Simulation summary

PBEsol on r2SCAN+rVV10 geometries predicts that a free-standing (100) film of 6 cation layers cut from polar orthorhombic (Pca21) Hf0.5Zr0.5O2 (polar axis c, Hf and Zr in alternate planes, with 2 × (O replaced by NH) on each face per 26 Å² cell) (remark: not checked against measurements) has a surface energy per unit area (mean of both faces, relative to the crystal and free NH3 and H2O at 0 K) of 2.8 J/m², a relative energy (references: monoclinic P21/c bulk, free NH3 and free H2O, 0 K) of 787.8 meV per cation, a polymorph energy of the bulk from which the slab was cut, measured from the monoclinic (P21/c) bulk of 55.2 meV per cation and an energy of reaction of the bare film with NH3 to release H2O, per O replaced by NH (exothermic if negative) of 0.969 eV.

PW6B95-D3(BJ)//ωB97X-D3(BJ) gives gas-phase abstraction from InF3 by SiCl3 to form InF2 and SiCl3F a 298 K reaction enthalpy of -218.3 kJ mol⁻¹.

DFT-PBEsol gives ruthenium (Ru) (space group #194) (under a constant hydrostatic pressure of 8 GPa, in tension along [0001], other stresses relaxed, stress and strain counted from the hydrostatic state) (remark: not checked against measurements; in r2SCAN an instability sets in before the peak) an ideal tensile strength (first maximum of the true stress) of 60.7 GPa and an engineering tensile strain at peak stress of 17.5 %.

DLPNO-CCSD(T)/CBS//B3LYP-D4 plus ωB97M-V/SMD solvation with no outer waters predicts that the aqueous equilibrium [In(H2O)6]³⁺ + C2H2N3⁻ ⇌ [In(C2H3N3)(OH)(H2O)4]²⁺ + H2O (ligand, in any protonation state: 1,2,4-triazole) (remark: the same calculation in ωB97M-V/SMD missed its lab check; the method's mean absolute error on like measurements is 9.5 log units) has a decadic logarithm of the complexation constant at 25 °C of 16.7.

r2SCAN+rVV10 predicts that the etch step (*O)2Si(OH)2 + H2O(g) + H2O(g) → (*O)Si(OH)3 + *OH + H2O(g) (H2O breaking the Si-O back bond, with a second H2O as the proton's relay) on amorphous SiO2 with an OH coverage of 4.1 nm⁻² (at a site where one Si atom starts bonded to O at 1.60, O at 1.63, O at 1.64, O at 1.64 Å, 1.45 nm² cell) (remark: one patch of a glass that a learned potential made; one site of one small amorphous model; the surface is metastable, as it has a lower form) has a silicon-oxygen distance in the transition-state geometry, for the bond that forms of 1.72 Å, a O-H distance at the transition state (a bond that the reaction forms, shorter of two) of 1.08 Å, a O-H distance at the transition state (a bond that the reaction forms, longer of two) of 1.53 Å, an O–H distance at the saddle point, shorter of two bonds broken by the reaction of 1.03 Å, an O-H interatomic distance at the saddle point, longer of two bonds the reaction breaks of 1.39 Å and a Si-O separation at the saddle point (bond broken in the reaction) of 1.91 Å.

r2SCAN+rVV10 gives a free-standing (011) slab of polar orthorhombic (Pca21) HfO2 with 8 cation layers (polar axis c, with 3 HF taken up on each face per 37 Å² cell) (remark: not checked against measurements) a d_7,8 (cation layers numbered from the P+ surface) of 1.743 Å.

ωB97M-V//r2SCAN+rVV10 gives the etch step *Al + *OH + HF(g) + H2O(g) → *Al-F + H2O(g) + H2O(g) (HF turning OH into H2O, with H2O as the proton's relay) on amorphous Al2O3 with an OH coverage of 7.2 nm⁻² (1.11 nm² cell) (remark: not checked against measurements; one patch of a glass that a learned potential made; the surface is metastable, as it has a lower form) a total co-adsorption energy of the two molecules in the initial state, negative for binding of -1.43 eV, a ΔE_rxn (separated reactants → separated products) of -0.50 eV, an overall reaction energy at the most favorable site found, separated reactants to separated products of -0.70 eV and an E(adsorbed products) − E(separated reactants) of -1.45 eV.

transition-state theory on ωB97M-V//r2SCAN+rVV10 gives the reaction O-H* + RuCp2 → O-Ru(C5H5)* + CpH (RuCp2 = bis(cyclopentadienyl)ruthenium) on amorphous Ta2O5 with 4.7 OH/nm² (1.27 nm² cell, gas at 10 Pa) (remark: r2SCAN+rVV10 missed its lab check on sticking probabilities; one patch of a glass that a learned potential made; the slab has a lower form) an Arrhenius activation energy of the surface reaction starting from the adsorbed state at 250 °C of 1.57 eV, a log10 of the rate constant from the adsorbed state in s⁻¹ at 250 °C of -3.0, a log10 of the reverse rate constant in s⁻¹ at 250 °C of 9.3 and a log10 of the reaction probability at 250 °C of -11.9.

DFT-r2SCAN predicts that an In atom (bonded to 4 O; to 5 O without the defect; 2.14 Å from the defect) at an O vacancy (charge 0; the missing O was bonded to 4 In; nearest metals In at 1.7 Å, In at 2.1 Å, In at 2.2 Å, In at 2.4 Å and Ga at 3.4 Å) in amorphous In-Ga-Zn oxide (In:Ga:Zn = 3:1:2) (remark: such values missed their lab check, which had only other elements; a learned potential made the glass; includes a lasting rearrangement of the glass) has a C_Q(¹¹⁵In) of 191 MHz and a ηQ of 0.80.

optB88-vdW//r2SCAN+rVV10 predicts that the reaction HfCp(NMe2)3 → C11H22HfN3* + H* (by C-H scission; HfCp(NMe2)3 = (cyclopentadienyl)tris(dimethylamido)hafnium) at a full inhibitor layer of trichloro(propyl)silane (bound by Si(nPr)Cl3 → SiC3H7* + 3 Cl*; 1.3 per nm²), less one molecule per cell, on clean tungsten (110) surface (1.48 nm² cell) (remark: not checked against measurements; the inhibitors move aside, over an unknown barrier) has a ΔEr for forming the adsorbed products from the non-interacting reactants of -3.51 eV.

DFT-r2SCAN gives an O atom (bonded to 1 In and 3 Zn; 3.33 Å from the defect) at an O vacancy (charge 0; the missing O was bonded to 1 In, 1 Ga and 2 Zn; nearest metals Zn at 1.6 Å, Zn at 1.7 Å, In at 2.1 Å, Ga at 2.9 Å and Ga at 3.7 Å) in amorphous InGaZnO_x (In/Ga/Zn molar ratio 1/1/2) (remark: not checked against measurements; a learned potential made the glass; includes a lasting rearrangement of the glass; with the core hole its sign may differ) an initial-state O 1s core-level binding energy shift relative to the O average in the defect-free film of 0.18 eV and an initial-state O 1s core-level binding energy shift relative to the same atom in the defect-free structure of -0.19 eV.

HSE06 (partly with r2SCAN force constants) + T-matrix and Boltzmann transport predicts that Mn on C's site in 3C-SiC (space group F-43m) (charge +2, 3 unpaired electrons, Mn relaxed off the site, like an interstitial beside a vacancy, no free-carrier scattering, 1e20 defects/cm³) (remark: the same calculation in r2SCAN missed its lab check on dopants that give free carriers; the defect's scattering is probably a little low; leaves out scattering by the defect's spin or reorientation; may not be converged in the phonon mesh; from a small supercell, whose images affect the defect strongly) has a decrease in the lattice contribution to the thermal conductivity at room temperature of 67 % and a defect-induced thermal resistivity at room temperature of 3.7 m K/kW.